Simulation summary

Task: estimate the r²SCAN result for tetragonal Ba3LaIn4(111) surface [P4/mmm].
Answer: γ_surf 0.58 J/m^2

Task: estimate the r²SCAN result for the (001) surface of Mg3Al4Mo(HPO4)4(PO4)4·8H2O [P1] (remark: perhaps lowered by a distortion).
Answer: γ_surf 0.63 J/m^2

Q: What does r²SCAN give for tetragonal Cr2MnFeAl2(001) surface [P4mm]?
A: The γ_surf is 2.25 J/m^2.

Q: What does r²SCAN give for monoclinic Cu2CdSnTe3S(100) surface [Cm] (remark: may be polar)?
A: The γ_surf is 0.38 J/m^2.

Task: estimate the r²SCAN result for orthorhombic ErNiGeSi2(101) surface [Cmmm] (spin-unpolarized).
Answer: γ_surf 1.44 J/m^2

Q: What does r2SCAN+rVV10 give for orthorhombic Rb2AgNbS4(011) surface [Fddd]?
A: The γ_surf is 0.23 J/m^2.

Q: What does r2SCAN+rVV10 give for the (010) surface of RuC4O4 [Ibam]?
A: The γ_surf is 0.08 J/m^2.

Q: What does r2SCAN+rVV10 give for monoclinic Nb2PdTe6(40-3) surface [C2/m]?
A: The γ_surf is 0.29 J/m^2.

Q: What does r²SCAN give for the (11-24) surface of SrLaIn [P63/mmc]?
A: The γ_surf is 0.74 J/m^2.

Q: What does r²SCAN give for the (111) surface of CrSi [P213]?
A: The γ_surf is 2.08 J/m^2.

Q: What does r²SCAN give for the (110) surface of CoIrBe2 [Fm-3m]?
A: The γ_surf is 2.41 J/m^2.

Task: estimate the r²SCAN result for beta-Mn-type Mo3Al2C(210) surface.
Answer: γ_surf 2.42 J/m^2

Task: estimate the r2SCAN+rVV10 result for trigonal BiGaTeO6(0001) surface [P-31c].
Answer: γ_surf 0.95 J/m^2

Task: estimate the r²SCAN result for the (203) surface of AgInMo2O8 [C2/c] (remark: perhaps lowered by a distortion).
Answer: γ_surf 0.47 J/m^2

Q: What does r2SCAN+rVV10 give for monoclinic ordered In0.9375Al0.0625Sb(041) surface [Cm]?
A: The γ_surf is 0.49 J/m^2.

Task: estimate the r2SCAN+rVV10 result for the (101) surface of Sc3SbS [Pnma].
Answer: γ_surf 1.25 J/m^2

Task: estimate the r²SCAN result for anatase titanium(IV) oxide(101) surface [I4_1/amd].
Answer: γ_surf 0.67 J/m^2
As measured, TiO2 (anatase, I41/amd) has a mean surface energy of 0.74 J/m² (anhydrous surface).

Q: What does r2SCAN+U+rVV10 give for monoclinic Mn3Ga2O8(11-1) surface [C2/m]?
A: The γ_surf is 1.00 J/m^2.

Task: estimate the r2SCAN+rVV10 result for tetragonal ordered BeGe0.5Si0.5N2(102) surface [I-4] (remark: may be polar).
Answer: γ_surf 2.90 J/m^2

Task: estimate the r²SCAN result for Y3In2Ga3O12 garnet(100) surface.
Answer: γ_surf 1.55 J/m^2

Task: estimate the r2SCAN+U+rVV10 result for the (10-2) surface of Cu2VO5 [P21/c].
Answer: γ_surf 0.59 J/m^2

Q: What does r²SCAN give for the (010) surface of HfTaRe [Imma]?
A: The γ_surf is 3.10 J/m^2.

Task: estimate the r²SCAN result for orthorhombic AgMg2GaS4(120) surface [Pmn2_1].
Answer: γ_surf 0.53 J/m^2

Task: estimate the PBEsol result for rhombohedral Zr3NbC4(01-18) surface [R-3m].
Answer: γ_surf 1.68 J/m^2